CuO (cupric oxide) (space group P4/nmm, No. 129) by DFT (r2SCAN) -> density of states within about 0.4 eV of the Fermi energy 0.464 states/eV per atom
Nb2ZrMoO8 (space group Pmm2), +3% uniaxial strain along [010] by r2SCAN+rVV10 (remark: doubtful) -> density of states within about 0.4 eV of the Fermi energy 0.840 states/eV per atom